Compound & Symmetry & System & Functional & Mean distance to the nearest neighbour [Å] & Distance between the film's outermost nuclei [Å] & Shortest distance between two atoms [Å] \\
\hline
(11-20)-oriented Sn2AsTe surface & R-3m & film 4.2 angstroms in thickness & r²SCAN & 2.791 & 2.703 & 2.734 \\
(11-20)-oriented ordered Cd0.6Zn0.4S0.4Te0.6 surface & R3m & film 4.3 angstroms in thickness & HSE & 2.503 & 3.134 & 2.262 \\
(001)-oriented HfIn2 surface & I4_1/amd & film 6.7 angstroms in thickness & r²SCAN & 3.049 & 5.096 & 3.002 \\
(110)-oriented V3W3N4 surface & P4mm & film 8.2 angstroms in thickness & r²SCAN & 1.997 & 6.801 & 1.883 \\
CdHg4S2Se3 & Imm2 & (100) surface, 8.5 Å film & r²SCAN & 2.551 & 7.200 & 2.489 \\
(110)-oriented RuSn surface & Pm-3m & film 4.5 angstroms in thickness & r²SCAN & 2.754 & 2.446 & 2.754 \\
(101)-oriented Hf4InSn surface & P4/mcc & film 8.6 angstroms in thickness & r²SCAN & 2.918 & 7.241 & 2.878 \\
(100)-oriented AgCu2Al2 surface & P4/mbm & film 3.6 angstroms in thickness & r²SCAN & 2.520 & 2.463 & 2.485 \\